Calculated properties

compound & space group & system & functional & remark & calculated energy gap [eV] \\
\hline
Mg2SnSiN4 & I-4 & - & r2SCAN meta-GGA & - & 2.66 \\
cubic F6KRb2Y & - & - & B3LYP & - & 8.35 \\
BaO8V3 & C2/m, monoclinic & (001) plane strained biaxially by +2%, remaining dimensions unchanged & GGA-PBEsol & - & 0.00 \\
Cs2HgS2 & C2/m, monoclinic & - & GGA-PBEsol & - & 1.99 \\
TaW2C & Cmmm & - & DFT-LDA & - & 0.00 \\
C14H24Ge2 & C2/m, monoclinic & pressure: 4 GPa & HSE06+D3 & - & 5.34 \\
Fe3Ti5 & Cmmm, orthorhombic & - & HSE06 hybrid DFT & - & 0.00 \\
GaNi2Ti & P4/mmm, tetragonal & (001)-plane biaxial strain: -0.8% & GGA-PBEsol & - & 0.00 \\
Rb2TaBr6 & Fm-3m & on the lattice of Cs2TaBr6 & GGA-PBEsol & - & 0.00 \\
Cl & Cmce, orthorhombic & pressure: 6 GPa & HLE16 & - & 2.84 \\
CuFe4Ta5 & P4/mmm, tetragonal & - & HSE06 hybrid DFT & - & 0.00 \\
NaS2Tb & R-3m, rhombohedral & - & PBE0-1/3 & - & 4.33 \\
CuIn2SbSe2 & I-4m2 & - & r2SCAN meta-GGA & - & 0.00 \\
UCd2O5 & C2/c & - & r2SCAN meta-GGA & - & 2.25 \\
C3MoTaTi2 & P-1, triclinic & (010)-plane biaxial strain: -1% & GGA-PBEsol & - & 0.00 \\
MgO4Sn3 & I4mm, tetragonal & - & HSE06+D3(BJ) & - & 1.94 \\
Br6CaLi2Mg & R3, rhombohedral & with the lattice vectors of Li2CaMgCl6 & HSE06 hybrid DFT & - & 6.07 \\
BeCd3Pb2Se6 & P3m1, trigonal & - & HSE06 hybrid DFT & - & 1.41 \\
ordered Hf0.5Ti0.5Rh3 & P4/mmm, tetragonal & (001)-plane biaxial strain: -2.4% & HSE06 hybrid DFT & - & 0.00 \\
Al6Si5 & R-3c, rhombohedral & - & HSE06 hybrid DFT & - & 1.00 \\
W2Zr3 & I4/mmm, tetragonal & with the lattice vectors of Ta3W2 & HSE06 hybrid DFT & - & 0.00 \\
CoPbRhTi & F-43m, cubic & - & HISS & not the ground state & 0.00 \\
Pb4S13Sb6 & P1, triclinic & pressure: 1 GPa & SG4 & - & 0.85 \\
cubic perovskite AgF3Ni & - & - & HSE06 hybrid DFT & doubtful & 3.65 \\